DFT results

transition-state theory on r²SCAN+rVV10 with PBEsol's prefactor gives a lone Hf adatom on stepped Ru(0001) at the B step (triangular microfacet) (remark: this method missed its lab check on barriers; the program warned about an electronic state; the slab's magnetism may be an artefact; the prefactor is assumed, and may be tenfold off) a Γ_ex per path for step descent at 25 °C of 53 s⁻¹, a Γ_ex per path for step descent at 100 °C of 7000 s⁻¹, a Γ_ex per path for step descent at 250 °C of 1.8e+06 s⁻¹ and a Γ_ex per path for step descent at 400 °C of 3.9e+07 s⁻¹.

transition-state theory on RPBE with r²SCAN+rVV10's prefactor predicts that a single Al adatom at a B step (with a triangular microfacet), with Ag in every second site of its edge, of Al(111) (remark: the same calculation in r2SCAN+rVV10 missed its lab check on barriers; the adatom is metastable, as it's lower once it enters or rearranges the surface; the added element's arrangement is assumed; the prefactor is assumed, and may be tenfold off; only a scale, as the barrier is under 3 kT) has a Γ_ex per path for step descent at 250 °C of 1.6e+11 s⁻¹ and a Γ_ex per path for step descent at 400 °C of 2.9e+11 s⁻¹.

transition-state theory on r²SCAN+rVV10 with PBEsol's prefactor gives Rh adatom at a close-packed Nb(110) step (remark: this method missed its lab check on barriers; the program warned about an electronic state; the slab's magnetism may be an artefact; the prefactor is assumed, and may be tenfold off) a Γ_ex per path for step descent at 25 °C of 2400 s⁻¹, a Γ_ex per path for step descent at 100 °C of 140000 s⁻¹, a Γ_ex per path for step descent at 250 °C of 1.5e+07 s⁻¹ and a Γ_ex per path for step descent at 400 °C of 1.9e+08 s⁻¹.

transition-state theory on r²SCAN+rVV10 with RPBE's prefactor predicts that a single Mg adatom at a close-packed step of Ni(100) (remark: this method missed its lab check on barriers; the prefactor is assumed, and may be tenfold off) has a Γ_ex per path for step descent at 25 °C of 6.8e-06 s⁻¹, a Γ_ex per path for step descent at 100 °C of 0.026 s⁻¹, a Γ_ex per path for step descent at 250 °C of 310 s⁻¹ and a Γ_ex per path for step descent at 400 °C of 57000 s⁻¹.

transition-state theory on r²SCAN+rVV10 with RPBE's prefactor predicts that a single Bi adatom at a type-A step edge (square microfacet) of Co(0001) (remark: this method missed its lab check on barriers; the prefactor is assumed, and may be tenfold off) has a Γ_ex per path for step descent at 25 °C of 780000 s⁻¹, a Γ_ex per path for step descent at 100 °C of 1.3e+07 s⁻¹, a Γ_ex per path for step descent at 250 °C of 2.9e+08 s⁻¹ and a Γ_ex per path for step descent at 400 °C of 1.7e+09 s⁻¹.

transition-state theory on PBEsol with r²SCAN+rVV10's prefactor gives a single Rh adatom at an A step (with a square microfacet) of Ag(111) (remark: the same calculation in r2SCAN+rVV10 missed its lab check on barriers; the adatom is metastable, as it's lower once it enters or rearranges the surface; the prefactor is assumed, and may be tenfold off) a Γ_ex per path for step descent at 25 °C of 2.9e+10 s⁻¹ and a Γ_ex per path for step descent at 100 °C of 6.3e+10 s⁻¹.

transition-state theory on PBEsol gives a single Ir adatom at a type-A step edge (square microfacet) of Hf(0001) (remark: the same calculation in r2SCAN+rVV10 missed its lab check on barriers; the prefactor is assumed, and may be tenfold off) a Γ_ex per path for step descent at 25 °C of 680 s⁻¹, a Γ_ex per path for step descent at 100 °C of 58000 s⁻¹, a Γ_ex per path for step descent at 250 °C of 9.2e+06 s⁻¹ and a Γ_ex per path for step descent at 400 °C of 1.5e+08 s⁻¹.